Crystal	Space group	System	Method	Largest lasting moment of a d shell in the paramagnet [μB]	Largest instantaneous moment of a d shell [μB]	Mass enhancement of the quasiparticles
Mo2P3	P-6m2	+0.75% biaxial strain in the (0001) plane	PBEsol+DMFT	0.036	1.730	1.087